DFT (LDA) predicts that Mg2ZnO3 in P-3m1 (remark: without LO-TO splitting) has a highest optical phonon frequency at Γ of 635 cm⁻¹.
r2SCAN+D3(BJ) gives TiPtSe4 in P2/m (at 4 GPa) (remark: doubtful) a density of states N(E) averaged over approximately E_F ± 0.2 eV of 0.146 states/eV per atom.